According to r2SCAN, Fe3Co4Ga (#123) has a net magnetic moment of 1.87 μB/atom.
At the HSE06 level, Mn6S3SeTe2 (Cm) (on the lattice of Zn6S3SeTe2) (remark: doubtful: the cells may differ in a second way, such as a distortion that only some of them made, so their differences needn't come from the stated change) shows a net magnetic moment of 2.33 μB/atom.
According to PBEsol, Ba3Tb2O5Cl2 (#139) (+1.2% biaxial strain in the (110) plane) has a net magnetic moment of 1.00 μB/atom.
At the LDA level, SrCo3B (#74) shows a net magnetic moment of 0.64 μB/atom.
At the rev-vdW-DF2 level, Hf2VSe4Te2 (#12) (at 3 GPa) shows a net magnetic moment of 0.16 μB/atom.
According to PBEsol, Ni3Au4 (I4/mmm) (spins ferromagnetic) has a net magnetic moment of 0.14 μB/atom.
At the HSE06 level, TaRhCoZn (#216) shows a net magnetic moment of 0.25 μB/atom.
At the rSCAN level, SrFeAlSe4 (#125) (at 3 GPa) shows a net magnetic moment of 0.71 μB/atom.
At the AK13 level, NiCr2SnO6 (#146) (+1.5% biaxial strain in the (11-20) plane) shows a net magnetic moment of 0.40 μB/atom.
According to PBEsol, Zr5Au4Co (#123) (remark: doubtful) has a net magnetic moment of 0.08 μB/atom.
At the rVV10 level, V2Re2S3Te5 (#156) (on the lattice of Mo2Re2S3Te5) (remark: doubtful) shows a net magnetic moment of 0.16 μB/atom.
According to HSE06, BaRhBiO6 (#149) has a net magnetic moment of 0.22 μB/atom.
At the r2SCAN level, MnCoZn4 (#71) (on the lattice of MnRuZn4) shows a net magnetic moment of 0.85 μB/atom.
At the PBEsol level, double perovskite Cs2NaSmCl6 (at 4 GPa) shows a net magnetic moment of 0.50 μB/atom.
According to PBEsol, TiPt2CoGe2 (#187) (at 3 GPa) has a net magnetic moment of 0.13 μB/atom.
At the HSE06 level, V5S8 (C2/m) (+1% biaxial strain in the (100) plane) shows a net magnetic moment of 0.69 μB/atom.
At the mBEEF level, Fe2BiSbO8 (#71) shows a net magnetic moment of 0.00 μB/atom.
According to r2SCAN+SOC, MgFeRh4Al2 (#123) has a net magnetic moment of 0.56 μB/atom.
According to PBEsol, MoIr2Co (#38) has a net magnetic moment of 0.12 μB/atom.
According to vdW-DF-cx, Ti3Ru (#225) has a net magnetic moment of 0.36 μB/atom.
At the r2SCAN-L level, Ti2WPt3 (#156) (at 6 GPa) shows a net magnetic moment of 0.19 μB/atom.
At the r2SCAN level, EuZnSbF (#129) (+2.25% shear strain between [001] and [100]) shows a net magnetic moment of 1.74 μB/atom.
According to r2SCAN+rVV10, TiCr2S6 (#12) has a net magnetic moment of 0.50 μB/atom.
According to r2SCAN, CeAuGe (#186) (-1.6% biaxial strain in the (11-20) plane) has a net magnetic moment of 0.33 μB/atom.